Calculated properties

## amorphous SiO2 with 4.1 OH per nm², reaction [C4H10O3P]* + Mo(cht)(CO)3 → [C4H10O3P]Mo(cht)(CO)2* + CO (Mo(cht)(CO)3 = tricarbonyl(cycloheptatriene)molybdenum) at a full inhibitor layer of butylphosphonic acid (bound by BuPO3H2 + OH* → PC4H10O3* + H2O; 3.4 per nm²), 1.45 nm² cell
r²SCAN+rVV10 results
remark: not checked against measurements; a spectator ligand has slipped on or left its metal; an unconfirmed saddle; one patch of a glass that a learned potential made; the slab has a lower form
transition-state energy (relative to the separated reactants): 1.04 eV
activation barrier (from the adsorbed state): 1.80 eV